DFT results

| formula | case | method | remark | weakening of adsorption relative to the clean surface (positive if weaker) [eV] |
|---|---|---|---|---|
| SiH3 adsorbate on Ru(0001) predosed with 1.3 hfac per square nanometre | 1.59 nm² cell, hfac: hexafluoroacetylacetonate | r2SCAN+rVV10//rev-vdW-DF2 | the same calculation in rev-vdW-DF2 missed its lab check on clean surfaces; the clean surface's cell may differ in width | -0.02 |